Computed values

When the beryllium zinc telluride BeZnTe2 (Pmc21) is calculated with PBEsol, the mean electronic dielectric constant ε∞ is 8.151 and the long-wavelength refractive index n∞ averaged over polarisation directions is 2.855. When ordered YInSe1.5S1.5 (P1) is calculated with r2SCAN+D3(BJ), the mean electronic dielectric constant ε∞ is 7.434 and the long-wavelength refractive index n∞ averaged over polarisation directions is 2.727.